Simulation summary

When Zn in place of one Nb atom 4.1 Å below the Si-terminated NbSi2(10-12) surface is calculated with rev-vdW-DF2, the h_Zn above the clean-surface top atomic plane is -4.09 angstrom, the displacement Δr of Zn from its nominal lattice site is 0.07 angstrom, the nearest-neighbor Zn–Si distance is 2.63 angstrom, the nearest-neighbor Zn–Nb distance is 3.07 angstrom, the Bader net atomic charge Q(Zn) is 0.24 e and the max. host atom displacement is 0.16 angstrom.

We ran rev-vdW-DF2 on Zn in place of one Al atom 2.4 Å below the Al(111) surface and found that its h_Zn above the clean-surface top atomic plane is -2.38 angstrom, its displacement Δr of Zn from its nominal lattice site is 0.02 angstrom, its nearest-neighbor Zn–Al distance is 2.84 angstrom, its Bader net atomic charge Q(Zn) is -0.52 e and its max. host atom displacement is 0.02 angstrom.